crystal & space group & case & method & result \\
\hline
tetragonal ZrV₂Ga₄ & I4/mmm, no. 139 & - & vdW-DF-cx & density of states within about 0.4 eV of the Fermi energy 0.488 states/eV per atom \\
FeNi2W & P4/mmm & Mn substituting for Fe, 12.5% Mn & HSE & density of states within about 0.4 eV of the Fermi energy 0.435 states/eV per atom \\
orthorhombic Zr₃InN & Cmcm, no. 63 & P incorporated on the N sublattice, substituted fraction x = 1/6 & GGA-PBEsol & density of states within about 0.4 eV of the Fermi energy 0.601 states/eV per atom \\
hexagonal Ti₄InSbN₂ & P-6m2, no. 187 & neutral native N interstitial, calculated in a cell of 32 atoms & GGA-PBEsol & density of states within about 0.4 eV of the Fermi energy 0.548 states/eV per atom \\
tetragonal Sc₄TiAl₃ & P4/mmm, no. 123 & - & HSEsol & density of states within about 0.4 eV of the Fermi energy 0.377 states/eV per atom; spin polarisation of the electronic states near the Fermi level -5.18 %; highest spin moment of any atom 1.973 Bohr magnetons \\
MgZr4Zn & P4/mmm & Sc substituting for Zr (next to 4 Mg and 8 Zr), 1 in 16 & GGA-PBEsol & density of states within about 0.4 eV of the Fermi energy 0.937 states/eV per atom \\
triclinic Hf₄TaSe₁₀ & P-1, no. 2 & Ti incorporated on the Hf sublattice (site 1 of 2), substituted fraction x = 1/8 & SCAN+rVV10 & density of states within about 0.4 eV of the Fermi energy 0.302 states/eV per atom \\
Pt8Bi & C2/m & - & WC & density of states within about 0.4 eV of the Fermi energy 1.061 states/eV per atom \\
C15 NbCr₂ & Fd-3m, no. 227 & - & OFR2 & density of states within about 0.4 eV of the Fermi energy 1.082 states/eV per atom \\
tetragonal Hf₂Zr₂O & P4/mmm, no. 123 & neutral vacant Hf site (12-fold site), calculated in a cell of 40 atoms & HSE & density of states within about 0.4 eV of the Fermi energy 0.571 states/eV per atom \\
CoCu3In6 & P3m1 & neutral Co interstitial, 30-atom cell & HSE & density of states within about 0.4 eV of the Fermi energy 0.261 states/eV per atom; spin polarisation of the electronic states near the Fermi level -1.23 %; cell spin magnetic moment 4.672 Bohr magnetons; highest spin moment of any atom 1.818 Bohr magnetons \\
tetragonal Ni₂AgCuIn₈ & P422, no. 89 & - & AM05 & density of states within about 0.4 eV of the Fermi energy 0.450 states/eV per atom \\